Compound & System & Method & Remark & Result \\
\hline
bare TiN(100) slab & reaction Mo(cht)(CO)3 → C10H7MoO3* + H* (by C-H scission, on the surface's metal atoms; Mo(cht)(CO)3 = tricarbonyl(cycloheptatriene)molybdenum) at a full inhibitor layer of butylphosphonic acid (bound by BuPO3H2 → PC4H10O3* + ½ H2; 5.6 per nm²), 1.78 nm² supercell, gas pressure 10 Pa & transition-state theory on rev-vdW-DF2//r2SCAN+rVV10 & not checked against measurements; a surface atom is drawn up, over an unknown barrier; from a constrained structure, not a true saddle; its electronic state is in doubt; the final products' energy is unknown; with estimated vibrations & log10 of the net rate per site in s⁻¹ at 150 °C, ignoring competing reactions -118.6; log10 of the net rate per site in s⁻¹ at 250 °C, ignoring competing reactions -96.6; log10 of the net rate per site in s⁻¹ at 350 °C, ignoring competing reactions -81.6 \\
clean (110) facet of W & reaction [CH2O]* + Hf(NEtMe)4 → NEtMe* + [CH2O]Hf(NEtMe)3* (Hf(NEtMe)4 = tetrakis(ethylmethylamido)hafnium) at a full inhibitor layer of trimethoxy(propyl)silane (bound by Si(nPr)(OMe)3 → SiC5H13O2* + CH2O* + ½ H2; 2.0 per nm²), 1.48 nm² supercell, gas pressure 10 Pa & transition-state theory on optB88-vdW//r2SCAN+rVV10 & not checked against measurements; other bonds change too; the product can fall back, so it assumes a further step that takes 1 s; with estimated vibrations & log10 of the net rate per site in s⁻¹ at 150 °C, ignoring competing reactions -19.2; log10 of the net rate per site in s⁻¹ at 250 °C, ignoring competing reactions -19.2; log10 of the net rate per site in s⁻¹ at 350 °C, ignoring competing reactions -19.4 \\
amorphous Ta2O5 with 4.7 OH per nm² & reaction O-H* + Ru(tmm)(CO)3 → O-Ru(CO)3(tmm·H)* (Ru(tmm)(CO)3 = tricarbonyl(trimethylenemethane)ruthenium) at a full inhibitor layer of bis(dimethylamino)dimethylsilane (bound by SiMe2(NMe2)2 + H* → SiC4H12N* + C2H7N; 3.1 per nm²), 1.27 nm² cell, gas at 10 Pa & transition-state theory on HSE06-D3(BJ)//r2SCAN+rVV10 & not checked against measurements; an upper limit; from a constrained structure, not a true saddle; one patch of a glass that a learned potential made; the final products' energy is unknown; the slab has a lower form; the true top may be higher; with estimated vibrations & log10 of the net rate per site in s⁻¹ at 150 °C, ignoring competing reactions -27.9; log10 of the net rate per site in s⁻¹ at 250 °C, ignoring competing reactions -22.7; log10 of the net rate per site in s⁻¹ at 350 °C, ignoring competing reactions -19.2 \\
model SiOCH: methylated a-SiO2, 2.8 Si-CH3 nm⁻², 1.4 OH nm⁻² & reaction Ru(tmm)(CO)3 → Ru(tmm)(CO)2* + CO (Ru(tmm)(CO)3 = tricarbonyl(trimethylenemethane)ruthenium) at a full inhibitor layer of pivalic acid (bound by tBuCOOH + OH* → C5H9O2* + H2O; 0.7 per nm²), 1.45 nm² supercell, gas pressure 10 Pa & transition-state theory on rev-vdW-DF2//r2SCAN+rVV10 & not checked against measurements; a spectator ligand has slipped on or left its metal; from a constrained structure, not a true saddle; one patch of a glass that a learned potential made; the constraint may raise the top; the slab may have a lower form; the true top may be higher; with estimated vibrations & log10 of the net rate per site in s⁻¹ at 150 °C, ignoring competing reactions -24.8; log10 of the net rate per site in s⁻¹ at 250 °C, ignoring competing reactions -20.1; log10 of the net rate per site in s⁻¹ at 350 °C, ignoring competing reactions -17.0 \\
amorphous Al2O3 surface with an OH density of 7.2 nm⁻² & reaction [C6H6N]* + WF6 → F* + [C6H6N]WF5 at a full inhibitor layer of aniline (bound by aniline + OH* → C6H6N* + H2O; 4.5 per nm²), 1.11 nm² supercell, gas pressure 10 Pa & transition-state theory on optB88-vdW//r2SCAN+rVV10 & not checked against measurements; from a constrained structure, not a true saddle; one patch of a glass that a learned potential made; the slab has a lower form; the top may be a constrained point on the way into the layer; with estimated vibrations & log10 of the net rate per site in s⁻¹ at 250 °C, ignoring competing reactions -14.1; log10 of the net rate per site in s⁻¹ at 400 °C, ignoring competing reactions -11.1; log10 of the net rate per site in s⁻¹ at 550 °C, ignoring competing reactions -9.1 \\
Mo(110)-(2×1)-O (0.5 ML, threefold hollow sites) & reaction HfCl4 → HfCl3* + Cl*, 1.12 nm² supercell, gas pressure 10 Pa & transition-state theory on optB88-vdW//r2SCAN+rVV10 & r2SCAN+rVV10 missed its lab check on sticking probabilities; an upper limit; no saddle was found & log10 of the net rate per site in s⁻¹ at 150 °C, ignoring competing reactions 4.2; log10 of the net rate per site in s⁻¹ at 250 °C, ignoring competing reactions 4.1; log10 of the net rate per site in s⁻¹ at 350 °C, ignoring competing reactions 4.0; log10 of the net rate per site in s⁻¹ at 450 °C, ignoring competing reactions 2.3 \\
amorphous Si3N4 with 4.3 NH2 and 4.3 NH per nm² & reaction N-H* + Hf(NMe2)4 → N-Hf(NMe2)3* + HNMe2 (Hf(NMe2)4 = tetrakis(dimethylamido)hafnium) at a full inhibitor layer of CF3COOH (bound by CF3COOH + NH2* → C2O2F3* + NH3; 3.4 per nm²), less one molecule per cell,, 1.16 nm² cell, gas at 10 Pa & transition-state theory on HSE06-D3(BJ)//r2SCAN+rVV10 & not checked against measurements; its edge-sharing tetrahedra may be unusually reactive; one patch of a glass that a learned potential made; the slab has a lower form; with estimated vibrations & log10 of the net rate per site in s⁻¹ at 150 °C, ignoring competing reactions -7.8; log10 of the net rate per site in s⁻¹ at 250 °C, ignoring competing reactions -7.5; log10 of the net rate per site in s⁻¹ at 350 °C, ignoring competing reactions -7.2 \\
clean (0001) facet of Co & reaction Hf(NMe2)4 → Hf(NMe2)3* + NMe2* (Hf(NMe2)4 = tetrakis(dimethylamido)hafnium) at a full inhibitor layer of aniline (bound by aniline → C6H6N* + ½ H2; 2.0 per nm²), 1.47 nm² supercell, gas pressure 10 Pa & transition-state theory on r2SCAN+rVV10 & not checked against measurements; the inhibitors move aside, over an unknown barrier; the product can fall back, so it assumes a further step that takes 1 s; with estimated vibrations & log10 of the net rate per site in s⁻¹ at 150 °C, ignoring competing reactions -9.8; log10 of the net rate per site in s⁻¹ at 250 °C, ignoring competing reactions -11.4; log10 of the net rate per site in s⁻¹ at 350 °C, ignoring competing reactions -12.5 \\
amorphous HfO2 surface with an OH density of 6.7 nm⁻² & reaction O-H* + HfCp(NMe2)3 → O-Hf(C5H5)(NMe2)2* + HNMe2 (HfCp(NMe2)3 = (cyclopentadienyl)tris(dimethylamido)hafnium) at a full inhibitor layer of methanesulfonic acid (bound by MeSO3H + OH* → CH3SO3* + H2O; 4.2 per nm²), less one molecule per cell,, 1.19 nm² supercell, gas pressure 10 Pa & transition-state theory on rev-vdW-DF2//r2SCAN+rVV10 & not checked against measurements; a spectator ligand has slipped on or left its metal; an unconfirmed saddle; one patch of a glass that a learned potential made; the reference layer relaxed to a lower form; with estimated vibrations & log10 of the net rate per site in s⁻¹ at 150 °C, ignoring competing reactions -19.0; log10 of the net rate per site in s⁻¹ at 250 °C, ignoring competing reactions -16.8; log10 of the net rate per site in s⁻¹ at 350 °C, ignoring competing reactions -15.3 \\
(0001) surface of ruthenium with all fcc hollow sites occupied by hydrogen atoms & reaction HfCp(NMe2)3 → Hf(C5H5)(NMe2)2* + NMe2* (HfCp(NMe2)3 = (cyclopentadienyl)tris(dimethylamido)hafnium), 1.01 nm² supercell, gas pressure 10 Pa & transition-state theory on optB88-vdW//r2SCAN+rVV10 & r2SCAN+rVV10 missed its lab check on sticking probabilities; a lower path may exist; a lower, reacted state exists; another reaction may be faster; crowded by its periodic images; the product can fall back, so it assumes a further step that takes 1 s; with estimated vibrations & log10 of the net rate per site in s⁻¹ at 150 °C, ignoring competing reactions -16.0; log10 of the net rate per site in s⁻¹ at 250 °C, ignoring competing reactions -15.9; log10 of the net rate per site in s⁻¹ at 350 °C, ignoring competing reactions -15.9; log10 of the net rate per site in s⁻¹ at 450 °C, ignoring competing reactions -15.8 \\
clean (111) facet of Pt & reaction [C6H15O3Si]* + Hf(NMe2)4 → NMe2* + [C6H15O3Si]Hf(NMe2)3* (Hf(NMe2)4 = tetrakis(dimethylamido)hafnium) at a full inhibitor layer of trimethoxy(propyl)silane (bound by Si(nPr)(OMe)3 → SiC6H15O3* + ½ H2; 1.8 per nm²), 1.67 nm² supercell, gas pressure 10 Pa & transition-state theory on r2SCAN+rVV10 & not checked against measurements; an unconfirmed saddle; the product can fall back, so it assumes a further step that takes 1 s; with estimated vibrations & log10 of the net rate per site in s⁻¹ at 150 °C, ignoring competing reactions -16.2; log10 of the net rate per site in s⁻¹ at 250 °C, ignoring competing reactions -16.7; log10 of the net rate per site in s⁻¹ at 350 °C, ignoring competing reactions -16.9 \\
amorphous TiO2 surface with an OH density of 4.1 nm⁻² & reaction O-H* + Hf(NMe2)4 → O-Hf(NMe2)3* + HNMe2 (Hf(NMe2)4 = tetrakis(dimethylamido)hafnium) at a full inhibitor layer of butylphosphonic acid (bound by BuPO3H2 + OH* → PC4H10O3* + H2O; 3.4 per nm²), 1.46 nm² supercell, gas pressure 10 Pa & transition-state theory on HSE06-D3(BJ)//r2SCAN+rVV10 & not checked against measurements; from a constrained structure, not a true saddle; one patch of a glass that a learned potential made; the final products' energy is unknown; with estimated vibrations & log10 of the net rate per site in s⁻¹ at 150 °C, ignoring competing reactions -72.2; log10 of the net rate per site in s⁻¹ at 250 °C, ignoring competing reactions -59.6; log10 of the net rate per site in s⁻¹ at 350 °C, ignoring competing reactions -51.0 \\
clean (111) facet of Rh & reaction BuSH → SBu* + H* (by S-H scission; BuSH = butanethiol), 0.99 nm² supercell, gas pressure 10 Pa & transition-state theory on r2SCAN+rVV10 & this method missed its lab check on sticking probabilities; r2SCAN+rVV10's magnetism here may be an artefact & log10 of the net rate per site in s⁻¹ at 150 °C, ignoring competing reactions 4.4; log10 of the net rate per site in s⁻¹ at 250 °C, ignoring competing reactions 4.4; log10 of the net rate per site in s⁻¹ at 350 °C, ignoring competing reactions 4.3; log10 of the net rate per site in s⁻¹ at 450 °C, ignoring competing reactions 4.3 \\
H–Si(110) (every top-layer Si singly H-terminated) & reaction AsH3 → AsH2* + H* (opening one of the surface's Si-Si bonds), 1.25 nm² supercell, gas pressure 10 Pa & transition-state theory on rev-vdW-DF2//r2SCAN+rVV10 & this method missed its lab check on sticking probabilities; the product can fall back, so it assumes a further step that takes 1 s; with estimated vibrations & log10 of the net rate per site in s⁻¹ at 150 °C, ignoring competing reactions -22.0; log10 of the net rate per site in s⁻¹ at 250 °C, ignoring competing reactions -17.5; log10 of the net rate per site in s⁻¹ at 350 °C, ignoring competing reactions -14.4; log10 of the net rate per site in s⁻¹ at 450 °C, ignoring competing reactions -13.4 \\
Cu2O(100) surface bearing 5.6 bridging OH groups per nm², representing the native oxide of copper & reaction [C4H9O3P]H* + Ru(EtCp)2 → [C4H9O3P]Ru(EtCp)* + EtCpH (Ru(EtCp)2 = bis(ethylcyclopentadienyl)ruthenium) at a full inhibitor layer of butylphosphonic acid (bound by BuPO3H2 + OH* → PC4H10O3* + H2O; 5.6 per nm²), 1.43 nm² supercell, gas pressure 10 Pa & transition-state theory on rev-vdW-DF2//r2SCAN+rVV10 & not checked against measurements; a surface atom is drawn up, over an unknown barrier; crowded by its periodic images; from a constrained structure, not a true saddle; the final products' energy is unknown; with estimated vibrations & log10 of the net rate per site in s⁻¹ at 150 °C, ignoring competing reactions -94.6; log10 of the net rate per site in s⁻¹ at 250 °C, ignoring competing reactions -76.6; log10 of the net rate per site in s⁻¹ at 350 °C, ignoring competing reactions -64.3 \\